| compound | symmetry | method | result |
|---|---|---|---|
| LiPaNS | R-3m | r2SCAN | electrons per atom (filled shells, Pa 6d) 1.9; band centre from the valence band top (filled shells, Pa 6d) -4.46 eV; electrons per atom (filled shells, Pa 5f) 1.6; band centre from the valence band top (filled shells, Pa 5f) -2.02 eV; electrons per atom (filled shells, N 2p) 3.7; band centre from the valence band top (filled shells, N 2p) -4.07 eV |
| Co2Pd6Cu | P-6m2 | r2SCAN | electrons per atom (filled shells, Co 3d) 7.6; band centre from the Fermi level (filled shells, Co 3d) -2.92 eV; electrons per atom (filled shells, Pd 4d) 9.3; band centre from the Fermi level (filled shells, Pd 4d) -2.87 eV; electrons per atom (filled shells, Cu 3d) 9.8; band centre from the Fermi level (filled shells, Cu 3d) -2.07 eV |
| Ca4MnTa3N8 | R-3m | r2SCAN | electrons per atom (filled shells, Mn 3d) 5.2; band centre from the Fermi level (filled shells, Mn 3d) -3.09 eV; electrons per atom (filled shells, Ta 5d) 2.8; band centre from the Fermi level (filled shells, Ta 5d) -4.91 eV; electrons per atom (filled shells, N 2p) 4.4; band centre from the Fermi level (filled shells, N 2p) -4.20 eV |
| RbMgCoCl5 | C2/c | r2SCAN+U+rVV10 | electrons per atom (filled shells, Rb 4p) 6.0; band centre from the valence band top (filled shells, Rb 4p) -8.37 eV; electrons per atom (filled shells, Co 3d) 7.2; band centre from the valence band top (filled shells, Co 3d) -2.70 eV; electrons per atom (filled shells, Cl 3p) 5.7; band centre from the valence band top (filled shells, Cl 3p) -1.57 eV |
| Ti2RhPtGa2 | P-6m2 | r2SCAN | electrons per atom (filled shells, Ga 4s) 1.2; band centre from the Fermi level (filled shells, Ga 4s) -7.41 eV; electrons per atom (filled shells, Ga 4p) 2.5; band centre from the Fermi level (filled shells, Ga 4p) -3.51 eV |
| Eu5Sn3H | I4/mcm | r2SCAN | electrons per atom (filled shells, Eu 5d) 1.4; band centre from the Fermi level (filled shells, Eu 5d) -2.08 eV; electrons per atom (filled shells, Eu 4f) 6.8; band centre from the Fermi level (filled shells, Eu 4f) -0.31 eV; electrons per atom (filled shells, Sn 5s) 1.3; band centre from the Fermi level (filled shells, Sn 5s) -6.80 eV |
| BaSbSe3 | P2_1/c | r2SCAN+rVV10 | electrons per atom (filled shells, Ba 5p) 6.0; band centre from the Fermi level (filled shells, Ba 5p) -13.36 eV; electrons per atom (filled shells, Sb 5s) 1.8; band centre from the Fermi level (filled shells, Sb 5s) -9.32 eV; electrons per atom (filled shells, Sb 5p) 2.6; electrons per atom (filled shells, Se 4p) 4.7 |
| BaLu2Te4 | Pnma | r2SCAN+rVV10 | electrons per atom (filled shells, Ba 5p) 6.0; band centre from the valence band top (filled shells, Ba 5p) -13.39 eV; electrons per atom (filled shells, Lu 5d) 1.9; electrons per atom (filled shells, Lu 4f) 14; band centre from the valence band top (filled shells, Lu 4f) -5.17 eV; electrons per atom (filled shells, Te 5s) 1.7 |
| Na3Ca2NbO6 | Fddd | r2SCAN | electrons per atom (filled shells, Nb 4d) 2.6; band centre from the valence band top (filled shells, Nb 4d) -2.87 eV; electrons per atom (filled shells, O 2p) 5.2; band centre from the valence band top (filled shells, O 2p) -1.33 eV |
| SrZr2N3 | Immm | r2SCAN | electrons per atom (filled shells, Zr 4d) 2.4; band centre from the Fermi level (filled shells, Zr 4d) -4.19 eV; electrons per atom (filled shells, N 2p) 4.2; band centre from the Fermi level (filled shells, N 2p) -4.20 eV |
| Sc2HfCu4Ge4 | Immm | r2SCAN | electrons per atom (filled shells, Ge 4s) 1.4; band centre from the Fermi level (filled shells, Ge 4s) -9.66 eV; electrons per atom (filled shells, Ge 4p) 3.4; band centre from the Fermi level (filled shells, Ge 4p) -3.73 eV |
| Fr2K3H5 | C2/m | r2SCAN+rVV10 | electrons per atom (filled shells, K 3p) 6.0; band centre from the valence band top (filled shells, K 3p) -13.19 eV; electrons per atom (filled shells, H 1s) 1.6; band centre from the valence band top (filled shells, H 1s) -0.55 eV |
| CsTlAgCl4 | Cmcm | r2SCAN+rVV10 | electrons per atom (filled shells, Cs 5p) 6.0; band centre from the Fermi level (filled shells, Cs 5p) -6.78 eV; electrons per atom (filled shells, Tl 6s) 2.0; band centre from the Fermi level (filled shells, Tl 6s) -3.71 eV; electrons per atom (filled shells, Tl 6p) 0.7; electrons per atom (filled shells, Ag 4d) 9.5 |
| KCd2Zn2P3 | R-3m | r2SCAN | electrons per atom (filled shells, K 3p) 6.0; band centre from the Fermi level (filled shells, K 3p) -14.50 eV; electrons per atom (filled shells, Cd 4d) 10; band centre from the Fermi level (filled shells, Cd 4d) -8.83 eV; electrons per atom (filled shells, Zn 3d) 10; band centre from the Fermi level (filled shells, Zn 3d) -7.63 eV |
| C4H9Li2MoNO9 | C2/m | r2SCAN+U+rVV10 | electrons per atom (filled shells, Mo 4d) 3.4; band centre from the valence band top (filled shells, Mo 4d) -3.29 eV; electrons per atom (filled shells, C 2p) 2.4; band centre from the valence band top (filled shells, C 2p) -5.39 eV; electrons per atom (filled shells, O 2p) 4.8; band centre from the valence band top (filled shells, O 2p) -2.60 eV |
| Y2Co2Si2C | C2/m | r2SCAN | electrons per atom (filled shells, Y 4d) 2.2; electrons per atom (filled shells, Co 3d) 7.8; band centre from the Fermi level (filled shells, Co 3d) -2.57 eV; electrons per atom (filled shells, Si 3p) 3.0; band centre from the Fermi level (filled shells, Si 3p) -3.36 eV; electrons per atom (filled shells, C 2p) 3.2 |
| FrBi(CO3)2 | C2/c | r2SCAN | electrons per atom (filled shells, O 2p) 4.8; band centre from the valence band top (filled shells, O 2p) -2.94 eV |
| Bi4As2S3 | P-3m1 | r2SCAN+rVV10 | electrons per atom (filled shells, Bi 6s) 1.9; band centre from the valence band top (filled shells, Bi 6s) -10.32 eV; electrons per atom (filled shells, Bi 6p) 2.4; electrons per atom (filled shells, As 4s) 1.7; band centre from the valence band top (filled shells, As 4s) -10.08 eV; electrons per atom (filled shells, As 4p) 3.8 |
| CdZrWO6 | P4_2nm | r2SCAN | electrons per atom (filled shells, Cd 4d) 9.9; band centre from the valence band top (filled shells, Cd 4d) -6.44 eV; electrons per atom (filled shells, Zr 4d) 1.7; band centre from the valence band top (filled shells, Zr 4d) -3.48 eV; electrons per atom (filled shells, W 5d) 3.0; band centre from the valence band top (filled shells, W 5d) -4.51 eV |
| Ca2LaPt3 | Cmmm | r2SCAN | electrons per atom (filled shells, La 5d) 2.3; band centre from the Fermi level (filled shells, La 5d) -3.14 eV; electrons per atom (filled shells, La 4f) 0.2; band centre from the Fermi level (filled shells, La 4f) -2.61 eV; electrons per atom (filled shells, Pt 5d) 9.3; band centre from the Fermi level (filled shells, Pt 5d) -2.95 eV |
| PbSn2Cl6 | P21/c | r2SCAN+rVV10 | electrons per atom (filled shells, Cl 3p) 5.4; band centre from the valence band top (filled shells, Cl 3p) -2.22 eV |
| C4H2N2O2STl2 | P2_1/c | r2SCAN+rVV10 | electrons per atom (filled shells, S 3p) 4.3; band centre from the valence band top (filled shells, S 3p) -2.11 eV |
| ZrPd3Ge2 | Pmc2_1 | r2SCAN | electrons per atom (filled shells, Zr 4d) 3.0; band centre from the Fermi level (filled shells, Zr 4d) -2.66 eV; electrons per atom (filled shells, Pd 4d) 9.2; band centre from the Fermi level (filled shells, Pd 4d) -3.61 eV; electrons per atom (filled shells, Ge 4s) 1.4; band centre from the Fermi level (filled shells, Ge 4s) -9.40 eV |
| BaSe3 | Pc | r2SCAN+rVV10 | electrons per atom (filled shells, Ba 5p) 6.0; band centre from the valence band top (filled shells, Ba 5p) -12.82 eV; electrons per atom (filled shells, Se 4p) 4.6; band centre from the valence band top (filled shells, Se 4p) -2.74 eV |